Calculated properties

crystal  space group  theory  result
Sn$_{3}$Pd$_{12}$Sc  P4/mmm, No. 123  r²SCAN  reflectance (450 nm) 61 %; reflectance (550 nm) 65 %; reflectance (633 nm) 64 %; reflectance (650 nm) 64 %
Co$_{5}$Fe$_{7}$Y  Imm2, No. 44  r²SCAN  electrons per atom (filled shells, Y 4d) 2.4; band centre from the Fermi level (filled shells, Y 4d) -2.66 eV; electrons per atom (filled shells, Fe 3d) 6.7; band centre from the Fermi level (filled shells, Fe 3d) -2.86 eV; electrons per atom (filled shells, Co 3d) 7.8; band centre from the Fermi level (filled shells, Co 3d) -2.88 eV
Mo$_{2}$HoSbO$_{9}$  C2/c, No. 15  r²SCAN  electron mass (at 20° from c) 1.9 m_e; electron mass (along b) 3.3 m_e; electron mass (at 20° from the normal to the bc plane) 3.5 m_e
HgRbF$_{2}$  Pm, No. 6  r²SCAN  nearest neighbours (Hg–F) 2.10 Å; nearest neighbours (Rb–F) 2.69 Å
BaPd2InSi  P4/nmm  r²SCAN  energy of formation -0.7 eV/atom
AgRa$_{2}$F$_{8}$  Immm, No. 71  r²SCAN shifted to the HSE06 gap  refractive index at 589 nm (along a) 1.54; refractive index at 589 nm (along b) 1.93; refractive index at 589 nm (along c) 1.86
Fe$_{2}$Sb  I4/mmm, No. 139  r²SCAN  mean Bader basin volume (Fe) 12.3 Å³; mean Bader basin volume (Sb) 24.6 Å³
Tl3YBi2Te6  C2/m  r²SCAN+rVV10  mean Bader charge (Tl) 0.47 e; mean Bader charge (Y) 1.85 e; mean Bader charge (Bi) 0.85 e; mean Bader charge (Te) -0.82 e
Zn$_{7}$Ni  Fm$\bar{3}$m, No. 225  r²SCAN  unscreened plasma energy of free electrons 7.90 eV; lowest plasmon 12.78 eV; plasmonic quality −ε1/ε2 at 633 nm 0.77; sunlight absorbed by an opaque piece 27 %; daylight through a 10 nm film 20 %; mean interband ε2 from 800 to 2500 nm 29
Bi$_{5}$LaCa$_{2}$  I4/mmm, No. 139  r²SCAN+rVV10  mean Bader basin volume (Ca) 15.8 Å³; mean Bader basin volume (La) 24.0 Å³; mean Bader basin volume (Bi) 38.1 Å³
Ag$_{2}$O  Ibam, No. 72  r²SCAN  electron density of states mass 0.97 m_e; effective density of conduction states at 300 K 2.4e+19 per cm³; distance to the next conduction band 2.00 eV; hole mass 0.96 m_e; hole density of states mass 1.1 m_e; effective density of valence states at 300 K 3e+19 per cm³
ThS$_{3}$  Cmcm, No. 63  r²SCAN+rVV10  energy above hull 52 meV/atom; cohesive energy 5.63 eV/atom; density 5.15 g/cm³; formation energy with spin-orbit coupling -1.731 eV/atom